We ran r2SCAN+D3(BJ) on neutral zinc on the lanthanum site in LaAg2Zn (space group R-3m) (32-atom cell, from the pure elements) and found that its formation energy is 1.98 eV. When a neutral C interstitial in La2H5 (space group I41/amd) (28-atom cell) is calculated with GGA-PBEsol, the DOS near E_F (about ±0.4 eV) is 0.062 states/eV per atom. When a neutral vacancy on the phosphorus sublattice (site 4 of 4) in InGa6P7 (space group Imm2) (28-atom cell, from the pure elements) is calculated with SCAN+rVV10 (remark: doubtful: it includes the strain energy of another functional's geometry), the formation energy is 2.94 eV. When TaMo7 (space group R-3m) is calculated with HSE (remark: doubtful: it includes the strain energy of another functional's geometry), the E_form is -0.07 eV per atom. We ran r2SCAN+D3(BJ) on InAl2Sb3 (space group Cc) and found that its volume per atom is 30.7 Å3/atom. When TiVSn (space group I4/mmm) is calculated with GGA-PBEsol (remark: without LO-TO splitting), the maximum zone-center phonon frequency (no LO-TO splitting) is 293 1/cm. We ran r²SCAN on a (110) slab of Hf2MnIr (space group P4/mmm) (9.0 Å film) and found that its magnetic moment per atom is 0.41 μB per atom. We ran r2SCAN+D3(BJ) on a two-dimensional crystal of LaH2I (space group R-3m) (2 layers) and found that its VBM depth below vacuum is 6.34 eV. When a two-dimensional crystal of ZnBi2F12 is calculated with GGA-PBEsol, the EA is 8.04 eV. When the (101) surface of La2Sb (space group P4/nmm) (8.2 Å film) is calculated with r2SCAN+SOC, the work function φ is 2.35 eV. When a (100) slab of NaBaAgSnSe4 (space group I-4) (3.7 Å film) is calculated with r²SCAN, the VBM depth below vacuum is 6.01 eV. When a (110) slab of Hf3SiN (space group Cmcm) (12.9 Å film) is calculated with GGA-PBEsol, the γ_surf is 2.55 J/m2. When a neutral vacancy on the strontium sublattice in BaSrZnAl (space group R3m) (28-atom cell) is calculated with r²SCAN, the DOS near E_F (about ±0.4 eV) is 0.912 states/eV per atom. We ran rSCAN on a neutral vacancy on the ruthenium sublattice in Sc3Ru2IrAl3 (space group P-62m) (27-atom cell, from the pure elements) (remark: doubtful: it includes the strain energy of another functional's geometry) and found that its formation energy is 1.16 eV. When a neutral selenium interstitial in Cd5Zn2S6Se (space group R3m) (42-atom cell, from the pure elements) is calculated with r2SCAN+D3(BJ), the formation energy is 1.93 eV. When TiW2NbO8 (space group Cmm2) is calculated with GGA-PBEsol (remark: without LO-TO splitting), the maximum zone-center phonon frequency (no LO-TO splitting) is 762 1/cm. We ran r2SCAN+D3(BJ) on neutral palladium on the copper site (site 6 of 7) in Pd3Cu13 (space group Amm2) (32-atom cell, Pd-rich) and found that its formation energy is -0.11 eV. When Mo substituting for Nb in NbRu2Pt (space group P4/mmm) (1 in 8) is calculated with PET-MAD-S 1.6 (machine-learned potential), the substitutional energy is 1.16 eV. We ran HSE on a (0001) film of Ti3Mo2 (about 9 Å thick ({111} on the underlying cubic axes), with Mn for the outermost Ti) and found that its work function φ is 4.67 eV. When a neutral vacancy on the cadmium sublattice in hexagonal LiCdBO3 (36-atom cell) is calculated with TASK, the total magnetization of the cell is 1.957 μ_B and the largest on-site spin moment is 0.492 μ_B. We ran r²SCAN on a phosphorus dopant on a sulfur site (site 2 of 3) in orthorhombic Cu3AsS4 (1 in 16) and found that its calculated electronic gap between occupied and empty levels is 0.000 eV. We ran GGA-PBEsol on a (11-20) slab of InAlAsSb (space group R3m) (4.3 Å film) and found that its VBM depth below vacuum is 5.17 eV. We ran r²SCAN on a (010) slab of SrZn2F6 (space group C2/m) (6.0 Å film) and found that its γ_surf is 0.52 J/m2. We ran SevenNet-l3i5+D3(BJ) (machine-learned potential) on a tin dopant on an indium site (next to 3 As and 1 Sb) in InAl2As2Sb (space group Pm) (1 in 4) and found that its substitutional energy is 0.49 eV. We ran r²SCAN on neutral interstitial lithium in In4As3Sb (space group Pmm2) (32-atom cell, from the pure elements) (remark: doubtful: the k-mesh, or the interpolation on it, may be too coarse) and found that its formation energy is -0.52 eV. When SiTe (space group Cmc21) is calculated with HSE06+D3, the calculated electronic band gap is 1.02 eV. When SiTe (amorphous) is measured, the optical gap is 1.24 eV (mobility edge to mobility edge transition, pump-probe reflectivity). When a chlorine dopant on a sulfur site in AgCd2TlS4 (space group I-42m) (1 in 16) is calculated with HSE (remark: doubtful: it includes the strain energy of another functional's geometry), the substitutional energy is 0.01 eV. We ran DFT-LDA on a neutral Se vacancy (site 2 of 5) in Pb5SnSSe5 (space group P1) (36-atom cell, from the pure elements) (remark: doubtful: it includes the strain energy of another functional's geometry) and found that its formation energy is 2.69 eV. We ran optB88-vdW on a (10-10) slab of SrAu2AgZn2 (space group P-3m1) (7.7 Å film) and found that its γ_surf is 1.22 J/m2. We ran PET-MAD-S 1.6 (machine-learned potential) on Mg4Cd5HgTe10 (space group C222) and found that its volume per atom is 34.6 Å3/atom. When a (110) slab of In4HgTe3 (space group P2/c) (11.1 Å film) is calculated with PET-OMAD-S (machine-learned potential), the γ_surf is 0.31 J/m2. When an iodine dopant on a tellurium site (site 3 of 6) in BiInSb2Te6 (space group Cm) (1 in 18) is calculated with r2SCAN+D3(BJ), the a-axis length is 7.488 Å, the unit-cell parameter b is 4.327 Å, the unit-cell edge length c is 20.58 Å, the mean dopant-site bond length (CN = 3) is 3.244 Å and the ΔV/V (per-atom volumes) is 0.404 %.